First-principles data

Q: What does rev-vdW-DF2 give for CH3O adsorbed on Mo(110) precovered with 5.3 Cl per nm² (1.12 nm² cell)?
A: The shortest adsorbate-to-substrate O–Mo bond distance is 2.10 Å, the C–H bond length in the adsorbate is 1.10 Å and the C–O bond length in the adsorbate is 1.44 Å.